Calculated properties

According to r2SCAN+rVV10, body-centered tetragonal indium(001) on orthorhombic barium bromide (100) (remark: this method failed a lab check: work of separation) has a work of separation of 0.241 J/m².
At the r2SCAN+rVV10 level, cubic scandium oxide (100) on cubic magnesium ditelluride (100) shows a work of separation of 0.971 J/m², a shortest distance across of 1.89 Å and an interface dipole of 0.0959 eV.
According to r2SCAN+rVV10, tetragonal lanthanum oxyfluoride (101) on hexagonal cadmium sulfide (10-10) has a work of separation of 0.923 J/m², a shortest distance across of 2.23 Å and an interface dipole of -1.23 eV.
At the r2SCAN+rVV10 level, L21 Co2FeAl(111) on rhombohedral RbTmO2(0001) shows a shortest distance across of 3.81 Å and an interface dipole of 2.89 eV.
According to r2SCAN+rVV10 with HSE06 band edges, ML α-In2Se3 (tetrahedral indium down) supported on Td-MoTe2 (remark: this method failed a lab check: a barrier's change between two contacts, against spectra) has an electron barrier of 0.760 eV and a hole barrier of 0.778 eV.
At the r2SCAN+rVV10 level, marcasite-type copper diselenide (010) on tetragonal tungsten trioxide (001) (remark: this method failed a lab check: work of separation) shows a work of separation of 0.271 J/m².
According to r2SCAN+rVV10 with HSE06 band edges, an orthorhombic silver thiophosphate (100)/orthorhombic Ba2ZnAs2(010) heterostructure has a valence offset (film less substrate) of -1.85 eV and a conduction offset (film less substrate) of -0.668 eV.
At the r2SCAN+rVV10 level, Pm-3m KZnF3(110) on Fm-3m Ba2MgWO6(110), fit 2 shows a work of separation of 2.22 J/m², a shortest distance across of 2.01 Å and an interface dipole of 0.518 eV.
At the DD-RSH-CAM with spin-orbit coupling level, LaY2BiTa2O12 (P2/c, no. 13) shows a calculated band gap of 4.04 eV.
According to r2SCAN+rVV10, fcc thorium(111) on cubic cobalt disilicide (111) has a work of separation of 3.72 J/m², a shortest distance across of 2.89 Å and a contact potential of -1.42 eV.
At the r2SCAN+rVV10 with HSE06 band edges level, F-43m SiGe(110) on Pa-3 FeS2(100) shows a valence offset (film less substrate) of 1.60 eV and a conduction offset (film less substrate) of 0.365 eV.
At the HSE06 + spin-orbit coupling level, the junction between Ga0.6875In0.3125N and Al0.875In0.125N on a (10−10) ZnO substrate shows an electron barrier from the first layer into the second of 1.22 eV, a calculated first layer's gap of 2.12 eV and a calculated second layer's gap of 3.97 eV.
At the r2SCAN+rVV10 level, cubic calcium sulfide (100) on rhombohedral RbLuS2(0001) shows a work of separation of 0.162 J/m², a shortest distance across of 3.53 Å and an interface dipole of 0.582 eV.
According to r2SCAN+rVV10, chromium(110) bonded to tantalum carbide (001) (rock salt structure) has a work of separation of 3.16 J/m², a work of adhesion (at most twice the metal's surface energy) of 3.16 J/m², a contact angle of 89.5 degrees and a spacing of 1.76 Å.
At the r2SCAN+rVV10 with HSE06 band edges level, a rhombohedral PtTe(0001) contact on rhombohedral NaTmS2(0001) (remark: this method failed a lab check: a barrier's change between two metals on one substrate; 4f levels left out) shows an electron barrier of 2.81 eV and a hole barrier of 0.359 eV.
According to r2SCAN+rVV10, P4/mmm MnGa(110) on P4/nmm BiOF(001) (remark: this method failed a lab check: work of separation) has a work of separation of 1.02 J/m².